Simulation summary

Within PBEsol on r²SCAN+rVV10 geometries, a free-standing (001) film of 6 cation layers cut from polar orthorhombic (Pca21) HfO2 (polar axis c, 1×2 cell, with 1 × (OH⁻ added on the positive face and H⁺ added on the negative face) per 52 Å² cell) (remark: not checked against measurements; sensitive to the arrangement of H) is found to have a vacuum level on the side the polarization points toward minus that on the opposite side of 0.73 eV.
a free-standing (011) film of 8 cation layers cut from polar orthorhombic (Pca21) ZrO2 (polar axis c, 1×2 cell, with 1 × (OH⁻ added on the positive face and H⁺ added on the negative face) per 76 Å² cell) was studied in r²SCAN on r²SCAN+rVV10 geometries (remark: not checked against measurements; sensitive to the arrangement of H), where its vacuum level on the side the polarization points toward minus that on the opposite side equals -0.10 eV.